Calculated properties

- rhombohedral In4BAs4Sb (R3m): HSE06 (remark: doubtful: it includes the strain energy of another functional's geometry) formation energy -0.01 eV/atom